Simulation summary

Calculations on a V(Ga) center in wurtzite gallium nitride (No. 186) (charge -2, spin 1/2, about Cs symmetry, nucleus: Ga with 4 N at 1.94 to 1.96 Å, 4.74 Å from the atom with the most spin, mean of 2 alike) with HSE06 hybrid DFT yield a ⁶⁹Ga quadrupolar coupling constant C_Q of 3.00 MHz, an asymmetry of the EFG tensor of 0.75, a Voronoi spin population of the atom of 0.003 electrons, a net p-electron spin within the atom's projector augmented-wave sphere of 0.002 electrons and a N_d↑ − N_d↓ in the atom's PAW sphere of 0.001 electrons.